{"compound": "inverse spinel Mn2NiO4", "space_group": "Imma, #74", "system": "start: HSE06", "method": "spin-polarised G0W0@HSE06 (with PBE+U's spin-orbit coupling added)", "SOC-corrected G₀W₀ bandgap (HSE06 starting point) [eV]": 1.81, "CBM spin splitting (G0W0+SOC, HSE06 starting point) [eV]": 0.91, "offset of the lowest unoccupied d level above the conduction band edge from HSE06-based G₀W₀ including spin-orbit coupling [eV]": 0.00}
{"compound": "CrMn2P3Rb3", "space_group": "Cmme, #67", "method": "r2SCAN", "maximum local moment m_max [Bohr magnetons]": 3.89, "volume magnetization μ0M [T]": 0.00, "magnitude of the spin polarisation P at the Fermi energy [%]": 0.0, "energetic preference for ferromagnetism over the lowest-lying alternative ordering [meV per magnetic atom]": -321}
{"compound": "GeO12Te3Tm2", "space_group": "P1, #1", "system": "no spin", "method": "r²SCAN+rVV10", "remark": "4f levels left out", "calculated bandgap energy [eV]": 2.9}
{"compound": "Ti3VNi3", "space_group": "P-6m2", "method": "r2SCAN", "V/N [Å3/atom]": 13}
{"compound": "HgIn6Bi2", "space_group": "R-3m", "method": "PBE", "magnetic moment per atom [μ_B/atom]": 0.0}
{"compound": "Ba4Ni3O9", "space_group": "Imm2", "method": "r²SCAN+U", "calculated density [g/cm³]": 6.34}
{"compound": "spinel MgRh2O4", "space_group": "Fd-3m", "method": "r²SCAN+U", "calculated density [g/cm³]": 6.26}
{"compound": "AuH2Y", "space_group": "Cmcm, #63", "method": "r2SCAN", "heat of formation [eV per atom]": -0.6}
{"compound": "MgCoH3", "space_group": "Pnma", "method": "r2SCAN", "magnetic moment per atom [μ_B/atom]": 0.0}
{"compound": "N2SeZr2", "space_group": "P6_3/mmc, #194", "method": "HSE06", "calculated min. direct gap [eV]": 2.51}
{"compound": "chalcopyrite P2SiZn", "method": "HSE06", "calculated min. direct gap [eV]": 1.97, "experiment": "smallest direct gap 2.96 eV (298 K)"}
{"compound": "Cs2H6InNa", "space_group": "R-3m, #166", "method": "r2SCAN", "V/N [Å3/atom]": 18}
{"compound": "PbFCl-type BiBrO", "method": "vdW-DF3-opt2", "calculated density [g/cm³]": 8.02, "signed distance to the hull of all other phases (positive above) [meV atom⁻¹]": -94, "experiment": "density 8.08 g/cm³ (288 K)"}
{"compound": "KNi2VSe4", "space_group": "Pma2", "method": "r2SCAN", "V/N [Å3/atom]": 26}
{"compound": "AuBrTe2", "space_group": "Cmcm, #63", "method": "r²SCAN+rVV10", "calculated bandgap energy [eV]": 0.0}
{"compound": "MgO", "space_group": "F-43m", "method": "r²SCAN+U", "heat of formation [eV per atom]": -2.9, "experiment": "MgO (Fm-3m): formation enthalpy -603 kJ/mol, or -3.12 eV/atom (from combustion enthalpy of the element)"}
{"compound": "ClCuLu2Se3", "space_group": "P3m1, #156", "method": "r²SCAN+rVV10", "V/N [Å3/atom]": 24}
{"compound": "Al2NiScY", "space_group": "C2/m, #12", "method": "r2SCAN", "calculated bandgap energy [eV]": 0.0}
{"compound": "LiBaGdTe3", "space_group": "Cmcm", "method": "PBE", "V/N [Å3/atom]": 33}
{"compound": "NbO7Tm3", "space_group": "Cm, #8", "method": "PBE", "V/N [Å3/atom]": 13}
{"compound": "Cu6TaVS8", "space_group": "P-4m2", "method": "r2SCAN", "V/N [Å3/atom]": 20}
{"compound": "Cs2TiI4Br2", "space_group": "I4/mmm", "method": "r²SCAN+rVV10", "calculated density [g/cm³]": 4.65, "cohesive energy of the solid [eV per atom]": 3.16}
{"compound": "F4Fe", "space_group": "P2_1/c, #14", "method": "r²SCAN+U", "V/N [Å3/atom]": 13}
{"compound": "zinc-blende MgSe", "space_group": "F-43m", "method": "HSE06", "calculated min. direct gap [eV]": 3.67, "experiment": "band gap 4.05 eV (zinc blende, 300 K)"}